Simulation summary

1. tetragonal magnesium cadmium mercury selenide MgCdHg$_{2}$Se$_{4}$ [#121], silver on the cadmium site ($\mathrm{Ag_{Cd}}$), 1 in 4: r2SCAN+D4 (remark: doubtful: it includes the strain energy of another functional's geometry) substitution energy 1.98 eV
2. C14 Laves phase LuRe$_{2}$, (10$\bar{1}$0) surface, 9.2 Å film: r2SCAN work function 3.40 eV
3. Sr2ZnPAs [Cmc21], (110) surface, 4.1 Å film: PBEsol surface energy 0.73 J/m2
4. Ag5SnSe6 [C2/m]: r2SCAN formation energy -0.18 eV/atom
5. monoclinic Fe$_{4}$CoPdNi$_{2}$ intermetallic [#6], neutral nickel vacancy ($\mathrm{V_{Ni}}$) (site 4 of 4), 48-atom cell, from the pure elements: r2SCAN formation energy 1.34 eV
6. cubic ScHfIrCu intermetallic [#216], (110) surface, 11.4 Å film: SevenNet-0 (machine-learned potential) surface energy 1.18 J/m2
7. orthorhombic manganese niobium germanide MnNb$_{2}$Ge [#40]: PET-OMat-S (machine-learned potential) transverse speed of sound in a polycrystal 2.977 km/s, elastic Debye temperature 397.6 K
8. CaSbO4 [P-1], (100) surface, 15.4 Å film: HSE06 calculated smallest direct gap 4.099 eV
9. trigonal Y$_{3}$ZnAg$_{2}$ intermetallic [#164]: PET-OMAD-S (machine-learned potential) transverse speed of sound in a polycrystal 2.040 km/s, elastic Debye temperature 240.4 K
10. tetragonal beryllium cadmium tin arsenide BeCdSn$_{2}$As$_{4}$ [#121], lithium on the beryllium site ($\mathrm{Li_{Be}}$), 1 in 5: MACE-MPA-0 (machine-learned potential) substitution energy -0.33 eV
11. tetragonal Ag$_{2}$CuSbTe$_{4}$ [#121], (100) surface, 6.2 Å film: r2SCAN mean distance to the nearest neighbour 2.727 Å, distance between the film's outermost nuclei 6.426 Å, shortest distance between two atoms 2.648 Å
12. hexagonal Ti$_{2}$PtPdGa$_{2}$ intermetallic [#187], aluminum on the gallium site ($\mathrm{Al_{Ga}}$) (next to 3 Pd, 2 Pt and 6 Ti), 1 in 12: r2SCAN density of states within about 0.4 eV of the Fermi level 0.638 states/eV per atom